DFT results

| Crystal | Space group | Theory | Remark | Formation energy [eV/atom] |
|---|---|---|---|---|
| HfZrTi2O8 | I-4m2 | GGA-PBEsol | - | -3.29 |
| La<sub>2</sub>BiSb<sub>3</sub> | Aem2 | PET-MAD-S 1.6 (machine-learned potential) | - | -0.97 |
| CdZnSe<sub>2</sub> | P3m1 | LAK | doubtful: it includes the strain energy of another functional's geometry | -0.82 |
| Mn<sub>6</sub>PtAl<sub>2</sub> | P-62m | PET-OMat-S (machine-learned potential) | - | -0.05 |